At the r²SCAN+rVV10 level, 4H-niobium(IV) selenide shows a width of the hyperbolic range of photon energy of 0.00 eV, a chroma C* of 6, a lightness L* of 65, a redness a* of -2, a yellowness b* of -6 and a least plasma energy over polarisations of 0.92 eV.

According to r²SCAN, Ru4Al3B2 (P4/mmm) has a width of the hyperbolic range of photon energy of 0.00 eV, a chroma C* of 2, a lightness L* of 71.3, a redness a* of 1, a yellowness b* of 1 and a least plasma energy over polarisations of 2.83 eV.